First-principles data

Compound & Space group & Functional & Result \\
\hline
Li$_3$Ni(PO$_4$)$_2$ & C2/m, monoclinic & r2SCAN+U & average Bader charge of Li 0.91 e; average Bader charge of Ni 1.51 e; average Bader charge of P 3.87 e; average Bader charge of O -1.50 e \\
InSn$_4$ & Cmmm, orthorhombic & DFT (r2SCAN) & average Bader charge of In 0.06 e; average Bader charge of Sn -0.02 e \\
Ca2Ni6SiB & R-3m & DFT (r2SCAN) & average Bader charge of Ca 1.36 e; average Bader charge of Ni -0.36 e; average Bader charge of Si -0.07 e; average Bader charge of B -0.46 e \\
TiNb4B6 & Cmmm & DFT (r2SCAN) & average Bader charge of Ti 1.55 e; average Bader charge of Nb 1.07 e; average Bader charge of B -0.97 e \\
C$_5$H$_{16}$N$_2$O$_{11}$S$_2$U & P$\bar{1}$, triclinic & r2SCAN+rVV10 & average Bader charge of N -1.10 e; average Bader charge of H 0.25 e; average Bader charge of U 3.13 e; average Bader charge of C 0.26 e; average Bader charge of O -1.31 e; average Bader charge of S 4.08 e \\
FeNi$_3$As$_2$ & P$\bar{1}$, triclinic & DFT (r2SCAN) & average Bader charge of Fe 0.42 e; average Bader charge of Ni 0.11 e; average Bader charge of As -0.38 e \\
Ba$_2$Cd$_2$As$_2$O & P6$_3$/mmc, hexagonal & r2SCAN+rVV10 & average Bader charge of Ba 1.40 e; average Bader charge of Cd 0.50 e; average Bader charge of As -1.22 e; average Bader charge of O -1.35 e \\
Ra$_2$OBrF & P3m1, trigonal & r2SCAN+rVV10 & average Bader charge of Ra 1.59 e; average Bader charge of O -1.49 e; average Bader charge of Br -0.82 e; average Bader charge of F -0.87 e \\
GdAl2 & Fd-3m & DFT (r2SCAN) & average Bader charge of Gd 1.15 e; average Bader charge of Al -0.58 e \\
CaCuAu & C2/m, monoclinic & DFT (r2SCAN) & average Bader charge of Ca 1.41 e; average Bader charge of Cu -0.33 e; average Bader charge of Au -1.08 e \\
Nb$_3$Ru & Fm$\bar{3}$m, cubic & DFT (r2SCAN) & average Bader charge of Nb 0.49 e; average Bader charge of Ru -1.46 e \\
Cu2AuAsSe4 & I-42m & DFT (r2SCAN) & average Bader charge of Cu 0.45 e; average Bader charge of Au 0.05 e; average Bader charge of As 0.56 e; average Bader charge of Se -0.38 e \\
Rb$_{11}$O$_5$Br & C2/m, monoclinic & r2SCAN+rVV10 & average Bader charge of Rb 0.75 e; average Bader charge of O -1.48 e; average Bader charge of Br -0.84 e \\
La$_3$YPt$_4$ & P$\bar{1}$, triclinic & DFT (r2SCAN) & average Bader charge of La 1.50 e; average Bader charge of Y 1.76 e; average Bader charge of Pt -1.57 e \\
RuP$_3$O$_9$ & P2$_1$/c, monoclinic & DFT (r2SCAN) & average Bader charge of Ru 1.76 e; average Bader charge of P 3.89 e; average Bader charge of O -1.49 e \\
La3Pt2Ge4 & C2/m & DFT (r2SCAN) & average Bader charge of La 1.52 e; average Bader charge of Pt -1.31 e; average Bader charge of Ge -0.48 e \\
Cu7PSe6 & Pna21 & DFT (r2SCAN) & average Bader charge of Cu 0.37 e; average Bader charge of P 0.50 e; average Bader charge of Se -0.51 e \\
UTaN$_2$ & Pnma, orthorhombic & DFT (r2SCAN) & average Bader charge of U 1.90 e; average Bader charge of Ta 1.57 e; average Bader charge of N -1.73 e \\
Li$_2$Sc$_2$ZrSe$_6$ & C2/m, monoclinic & DFT (r2SCAN) & average Bader charge of Li 0.91 e; average Bader charge of Sc 1.80 e; average Bader charge of Zr 2.08 e; average Bader charge of Se -1.25 e \\
CsCeCuI6 & C2 & r2SCAN+rVV10 & average Bader charge of Cs 0.84 e; average Bader charge of Ce 1.85 e; average Bader charge of Cu 0.41 e; average Bader charge of I -0.52 e \\
Zr3Pd4P3 & Pnma & DFT (r2SCAN) & average Bader charge of Zr 1.67 e; average Bader charge of Pd -0.48 e; average Bader charge of P -1.04 e \\
Ce$_2$TeS$_2$ & P$\bar{3}$m1, trigonal & r2SCAN+rVV10 & average Bader charge of Ce 1.84 e; average Bader charge of Te -1.21 e; average Bader charge of S -1.24 e \\
Li$_8$Sb$_2$Se & Immm, orthorhombic & DFT (r2SCAN) & average Bader charge of Li 0.87 e; average Bader charge of Sb -2.54 e; average Bader charge of Se -1.85 e \\
SrAu$_4$Ga & Cmcm, orthorhombic & DFT (r2SCAN) & average Bader charge of Sr 1.45 e; average Bader charge of Au -0.51 e; average Bader charge of Ga 0.60 e \\
CaAuGa$_2$ & Cmcm, orthorhombic & DFT (r2SCAN) & average Bader charge of Ca 1.39 e; average Bader charge of Au -1.29 e; average Bader charge of Ga -0.05 e \\
NaBaNdSi3O9 & P212121 & DFT (r2SCAN) & average Bader charge of Na 0.89 e; average Bader charge of Ba 1.68 e; average Bader charge of Nd 2.31 e; average Bader charge of Si 3.31 e; average Bader charge of O -1.64 e \\
Mo$_3$Te$_4$Se$_2$ & P3m1, trigonal & r2SCAN+rVV10 & average Bader charge of Mo 0.80 e; average Bader charge of Te -0.32 e; average Bader charge of Se -0.57 e \\
LaNiRhSbAs & P4/nmm & DFT (r2SCAN) & average Bader charge of La 1.57 e; average Bader charge of Ni -0.20 e; average Bader charge of Rh -0.65 e; average Bader charge of Sb -0.15 e; average Bader charge of As -0.58 e \\
KPbPS$_4$ & Pnma, orthorhombic & r2SCAN+rVV10 & average Bader charge of K 0.85 e; average Bader charge of Pb 1.16 e; average Bader charge of P 1.62 e; average Bader charge of S -0.91 e \\
Nb$_2$MnGa$_3$ & R$\bar{3}$m, rhombohedral & DFT (r2SCAN) & average Bader charge of Nb 0.67 e; average Bader charge of Mn 0.05 e; average Bader charge of Ga -0.46 e \\
Zr$_5$MnZn$_4$ & P4/mmm, tetragonal & DFT (r2SCAN) & average Bader charge of Zr 1.09 e; average Bader charge of Mn -1.00 e; average Bader charge of Zn -1.11 e \\
Ba$_3$In$_4$O$_9$ & R32, rhombohedral & DFT (r2SCAN) & average Bader charge of Ba 1.56 e; average Bader charge of In 1.91 e; average Bader charge of O -1.37 e \\